{"formula": "romarchite (tin(II) oxide)", "case": "(Na_Sn + In_Sn) complex", "xc": "HSE06 hybrid DFT", "E_bind (> 0 is attractive) for (In_Sn–Na_Sn) (q = 0) from In_Sn (q = -1) + Na_Sn (q = -1) + 2 h⁺ [eV]": 0.12, "E_bind (> 0 is attractive) for (In_Sn–Na_Sn) (q = -2) from In_Sn (q = -1) + Na_Sn (q = -1) [eV]": -0.08}
{"formula": "hexagonal lanthanum sesquioxide", "case": "(V_O + Si_La) complex", "xc": "PBE0", "E_bind (> 0 is attractive) for (Si_La–V_O) (q = +3) from Si_La (q = +1) + V_O (q = +2) [eV]": 0.32, "E_bind (> 0 is attractive) for (Si_La–V_O) (q = +2) from Si_La (q = +1) + V_O (q = +1) [eV]": 0.22, "E_bind (> 0 is attractive) for (Si_La–V_O) (q = +1) from Si_La (q = +1) + V_O (q = 0) [eV]": 0.35, "E_bind (> 0 is attractive) for (Si_La–V_O) (q = -1) from Si_La (q = -1) + V_O (q = 0) [eV]": 0.37}
{"formula": "cubic Y2O3", "sg": "Ia-3", "case": "Si on Y's site next to a vacancy of Y", "xc": "PBE0", "remark": "the host may rearrange around Si_Y–v_Y(-4); Si_Y–v_Y(-4) may not be converged", "E_bind (> 0 is attractive) for (Si_Y–V_Y) (q = -4) from Si_Y (q = -1) + V_Y (q = -3) [eV]": 0.15}
{"formula": "diamond cubic elemental silicon", "case": "(Ga_Si + As_Si) complex", "xc": "HSE06 hybrid DFT", "E_bind (> 0 is attractive) for (As_Si–Ga_Si) (q = 0) from As_Si (q = +1) + Ga_Si (q = -1) [eV]": 0.74}
{"formula": "monoclinic hafnium(IV) oxide", "case": "(Cu_i + S_O) complex", "xc": "r2SCAN meta-GGA", "remark": "S_O–Cu_i(+6) may not be converged; a level of S_O–Cu_i may be missing", "E_bind (> 0 is attractive) for (S_O–Cu_i) (q = +6) from S_O (q = +4) + Cu_i (q = +2) [eV]": -1.35}
{"formula": "beta-Si3N4", "sg": "P63/m", "case": "C on N's site next to Ge on Si's site", "xc": "HSE06 hybrid DFT", "remark": "some electrons of C_N–Ge_Si(-3) may be the host's own", "E_bind (> 0 is attractive) for Fermi energy at the conduction band edge [eV]": -1.01}
{"formula": "β-gallium sesquioxide", "case": "(Si_Ga + C_O) complex", "xc": "r2SCAN meta-GGA", "E_bind (> 0 is attractive) for (C_O–Si_Ga) (q = +1) from C_O (q = 0) + Si_Ga (q = +1) [eV]": -0.15, "E_bind (> 0 is attractive) for (C_O–Si_Ga) (q = 0) from C_O (q = -1) + Si_Ga (q = +1) [eV]": 0.51, "E_bind (> 0 is attractive) for (C_O–Si_Ga) (q = -1) from C_O (q = -2) + Si_Ga (q = +1) [eV]": 0.90}
{"formula": "α-quartz silicon(IV) oxide", "case": "(H_i + V_Si) complex", "xc": "HSE06 hybrid DFT", "remark": "v_Si–H_i(-3) may not be converged; v_Si(-4) may not be converged", "E_bind (> 0 is attractive) for Fermi energy at the conduction band edge [eV]": 1.20}